Calculated properties

Crystal  System  Functional  Remark  Result
H/GaAs(110) with 13.3 H atoms nm⁻² adsorbed on the originally clean surface  periodic surface cell, 1.35 nm² in area  r2SCAN+rVV10  a rebuilt layer, which a real surface needn't reach  mean Bader charge before the modification (lifted surface Ga bonded to 2 H of the added atoms) 0.68 e; mean Bader charge after the modification (lifted surface Ga bonded to 2 H of the added atoms) 1.01 e; mean length of the intact back bonds to As before the modification (lifted surface Ga bonded to 2 H of the added atoms) 2.417 Å; mean length of the intact back bonds to As after the modification (lifted surface Ga bonded to 2 H of the added atoms) 2.509 Å
O/Si0.5Ge0.5(100)-p(2×2) (buckled dimers) at 19.6 O nm⁻², from the clean surface  periodic surface cell, 1.23 nm² in area  r2SCAN+rVV10  a rebuilt layer, which a real surface needn't reach; one random arrangement of the alloy  mean Bader charge before the modification (surface Si bonded to 4 O of the added atoms) 0.07 e; mean Bader charge after the modification (surface Si bonded to 4 O of the added atoms) 3.35 e
C54-type TiSi2(001), clean and reconstructed, after N adsorption at 15.3 nm⁻²  periodic surface cell, 1.57 nm² in area  r2SCAN+rVV10  a rebuilt layer, which a real surface needn't reach  mean Bader charge before the modification (surface Si bonded to 4 N of the added atoms) -0.54 e; mean Bader charge after the modification (surface Si bonded to 4 N of the added atoms) 3.18 e; mean length of the intact back bonds to Ti before the modification (surface Si bonded to 4 N of the added atoms) 2.631 Å; mean length of the intact back bonds to Ti after the modification (surface Si bonded to 4 N of the added atoms) 2.702 Å
H-terminated Ge(111) (one H per top Ge atom) with 2.4 H per nm² replaced by F  periodic surface cell, 1.25 nm² in area  r2SCAN+rVV10  -  mean Bader charge before the modification (surface Ge bonded to 1 F of the added atoms) 0.31 e; mean Bader charge after the modification (surface Ge bonded to 1 F of the added atoms) 0.66 e; mean length of the intact back bonds to Ge before the modification (surface Ge bonded to 1 F of the added atoms) 2.438 Å; mean length of the intact back bonds to Ge after the modification (surface Ge bonded to 1 F of the added atoms) 2.439 Å